1. AlIn₃As₄ (R3m, rhombohedral), +0.8% uniaxial strain along [11-20]: PET-OMat-S+D3(BJ) (machine-learned potential) energy difference ΔE with respect to the unstrained lattice 0.356 meV per atom, uniaxial stress (+ tensile, − compressive) 0.559 GPa